DFT results

Task: estimate the PBE+D3(BJ) result for a Br dopant on a S site (next to 3 W) in S$_2$Se$_2$TaW in No. 156 (1-in-8 replacement).
Answer: lattice constant a 3.294 Å, lattice constant c 12.30 Å, mean distance from the doped site to its 3 nearest neighbours 2.608 Å and change in volume per atom -0.196 %

Task: estimate the DFT (PBE) result for zinc-blende SiGe in F-43m.
Answer: longitudinal speed of sound in a polycrystal 6.245 km/s, transverse speed of sound in a polycrystal 3.834 km/s and elastic Debye temperature 450.0 K

Q: What does DFT (PBE) give for an Al dopant on a Si site (next to 1 Co, 6 Ni and 6 Si) in CoNi$_3$Si$_4$ in No. 146 (25% Al substitution) (remark: doubtful: the average over energy may be far from the value at the Fermi level itself, and can even change the other way)?
A: The density of states within about 0.4 eV of the Fermi level is 0.339 states/eV per atom.

Q: What does r2SCAN+rVV10 give for IrMo(10$\bar{1}$0) surface in No. 166 (4.7 Å thick layer)?
A: The density of states within about 0.2 eV of the Fermi level is 0.835 states/eV per atom.